[r2SCAN] RuSc6Te2 (P31m), P-for-Te substitution, 1 out of 6: energy of substitution = -0.4 eV
[PBEsol] M-type gadolinium tantalate, Sn-for-Ta substitution, 1 out of 4: energy of substitution = 6.8 eV
[PBEsol+D3] Ba2Sn3S8 (C2/m), As substituting for S (site 2 of 3), 1 in 16 (remark: doubtful: it includes the strain energy of another functional's geometry): energy of substitution = 2.1 eV
[PBEsol] Al3Pd3PtSi (R3), Ga-for-Pt substitution, 1 out of 4: energy of substitution = 3.0 eV
[optB88-vdW] YScAgZn (F-43m), Hg substituting for Zn, 1 in 8 (remark: doubtful: it includes the strain energy of another functional's geometry): energy of substitution = -0.7 eV
[MACE-MPA-0 (machine-learned potential)] η-Fe5Si3, Nb-for-Fe substitution (8-fold site), 1 out of 20: energy of substitution = 1.5 eV
[PET-OMat-S (machine-learned potential)] CoIrZrMg (F-43m), Ni-for-Co substitution, 1 out of 8: energy of substitution = -0.3 eV
[HSE06] Hf2V3Fe (R-3m), Sc substituting for Hf, 1 in 8 (remark: doubtful: it includes the strain energy of another functional's geometry): energy of substitution = 0.8 eV